| Compound | Space group | Case | Theory | Remark | Result |
|---|---|---|---|---|---|
| NbCdI₄ | C2/m | - | vdW-DF-C09 | doubtful: the cells may be in different spin or electronic states, so their differences needn't come from the stated change | atomic volume 32.8 Å³/atom |
| NaBiSn2O6 | Cmm2 | - | MACE-MPA-0 (machine-learned potential) | doubtful | lowest q = 0 optical phonon frequency ν_opt (minus sign if imaginary) -77.92 cm-1 |
| C₄Cl₄S₃ | P-1 | biaxially strained by -1.5% in the (001) plane | rVV10 | - | calculated lowest direct bandgap 1.560 eV |
| Nb2Ni7 | C2/m | - | GGA-PBEsol | - | atomic volume 11.7 Å³/atom |
| PtCo8 | I4/mmm | - | EAM (force field) | without LO-TO splitting | maximum zone-center phonon frequency (no LO-TO splitting) 274 cm-1 |
| stillwellite-type PbBPO₅ | - | biaxially strained by +1.2% in the (10-10) plane | B3PW91 | - | E_onset (α = 10 μm⁻¹) 6.656 eV; reflectivity at 589 nm 8.041 %; index of refraction n for 589 nm light 1.792; imaginary part of the refractive index at 589 nm 0.000; index of refraction n for 193 nm light 2.270; imaginary part of the refractive index at 193 nm 0.019 |
| TaMnPtRh | I-4m2 | - | PET-OMat-S (machine-learned potential) | - | E_form -0.52 eV per atom |
| ordered In₀.₂Ga₀.₆Al₀.₂Sb | Cm | - | r²SCAN | - | unit-cell parameter a 7.629 Å; lattice constant b 4.405 Å; c 18.18 Å; D_calc 5.271 g/cm3; average nearest-neighbour interatomic distance 2.674 Å; interaxial angle β in the conventional cell 98.04 degrees |
| YNbSe₄ | C2/c | biaxially strained by +1.5% in the (100) plane | r²SCAN | - | energy relative to the unstrained structure 3.741 meV atom⁻¹; avg. in-plane stress (+ = tension) 1.663 GPa |
| SrCu₂GeS₄ | I-42m | - | HSE | doubtful: it includes the strain energy of another functional's geometry | E_form -0.88 eV per atom |
| SrZnGe2O6 | R-3 | - | SOGGA | - | atomic volume 13.2 Å³/atom |
| half-Heusler URhSb | - | - | BEEF-vdW | - | elastic-constant Debye temperature TD 212.6 K |
| RbBeP | P63/mmc | - | revTPSS | - | effective mass of electrons 0.36 m_0 |
| chalcopyrite ZnSiP₂ | - | +1.6% equibiaxial strain in (001), other strain components zero | PET-OMat-S+D3(BJ) (machine-learned potential) | - | energy relative to the unstrained structure 6.019 meV atom⁻¹; avg. in-plane stress (+ = tension) 3.100 GPa |
| K6AsBi | P-6m2 | +0.5% biaxial strain in the (10-10) plane | LDA | - | calculated bandgap 0.00 eV |
| VSTe | P2/m | - | rVV10 | without LO-TO splitting | maximum zone-center phonon frequency (no LO-TO splitting) 353 cm-1 |
| LiCuZnHfS₄ | P222 | -2% axial strain in the [010] direction | TPSS | - | effective mass of electrons 0.51 m_0 |
| Zr₂PdSi₂ | Immm | at 4.5 GPa | GGA-PBEsol | - | atomic volume 16.2 Å³/atom |
| wolframite-type ZnWO₄ | - | - | PET-OMAD-S (machine-learned potential) | - | shear modulus (VRH average) 49.97 GPa; Hill-averaged Young's modulus 135.2 GPa; Poisson's ratio (Voigt–Reuss–Hill average) 0.353; longitudinal wave speed cL in a polycrystal 5.268 km/s; polycrystalline transverse sound velocity 2.511 km/s; elastic-constant Debye temperature TD 378.8 K |
| SbOI | P4/nmm | - | r²SCAN+D3(BJ) | - | E_onset (α = 10 μm⁻¹) 2.516 eV; reflectivity at 589 nm 30.38 %; index of refraction n for 589 nm light 3.456; imaginary part of the refractive index at 589 nm 0.024; index of refraction n for 193 nm light 1.129; imaginary part of the refractive index at 193 nm 1.981 |
| FeCoAl₂ | I4/mmm | - | r²SCAN+rVV10 | - | calculated bandgap 0.00 eV |
| ordered SnSe₀.₅Te₀.₅ | - | 2D sheet, +1.2% equibiaxial in-plane strain | r²SCAN-L | - | EA 3.42 eV |
| ScInTa₂O₈ | P2 | - | r²SCAN | - | effective mass of electrons 1.39 m_0 |
| B27-TiB | - | biaxially strained by +2.4% in the (010) plane | HSE | - | density of states within about 0.2 eV of the Fermi energy 0.354 states/eV per atom; energy relative to the unstrained structure 20.13 meV atom⁻¹; avg. in-plane stress (+ = tension) 12.17 GPa |